Task: estimate the DD-RSH-CAM result for Y2SSe2 in C2/m.
Answer: computed lowest direct band-gap energy E_dir 3.034 eV

Task: estimate the SevenNet-l3i5 (machine-learned potential) result for Al4InN2P3 in R3m.
Answer: formation energy per atom -0.51 eV per atom

Task: estimate the DFT (r2SCAN) result for B2CS in I-42d.
Answer: formation energy per atom -0.26 eV per atom

Q: What does DFT-PBEsol give for Ir4Zr3HfAs4 in P-43m?
A: The volume per atom is 18.8 Å3/atom.

Q: What does AM05 give for ZrSiC2 in P3m1 (remark: without LO-TO splitting)?
A: The highest-frequency Γ mode without LO–TO splitting is 767 cm⁻¹.

Q: What does SCAN give for TiCa6O8 in Fm-3m?
A: The CBM effective mass is 1.53 m_0.

Task: estimate the DFT-PBEsol result for Ga2MgS3Se in P1.
Answer: wavenumber of the lowest-lying optical phonon at the Brillouin zone centre (negative if imaginary) 92.89 cm⁻¹, mean clamped-ion dielectric constant 5.788 and orientationally averaged refractive index in the long-wavelength limit 2.406

Q: What does PET-OMat-S (machine-learned potential) give for ZnAgCaSi2 in I-4m2 (remark: without LO-TO splitting)?
A: The highest-frequency Γ mode without LO–TO splitting is 447 cm⁻¹.